Simulation summary

## hydroxylated (-111) surface of monoclinic HfO2 with 2.3 terminal and 2.3 bridging OH groups per nm², surface Hf atom (bonded to 6 O, and to N of the adsorbate; 1.8 Å below the adsorbate-free surface's top heavy atom) beside intact adsorbed NMe3, areal coverage of 0.76 per square nanometer
PBEsol ΔSCF on r2SCAN+rVV10 geometries results
remark: its lab check passed, but had no case like this; its calibration, in a metal, may not carry over; less sure for a transition metal in a compound
core-level Hf 4f7/2 binding energy (from the vacuum level of the adsorbate-free surface, calibrated to one measured line): 20.84 eV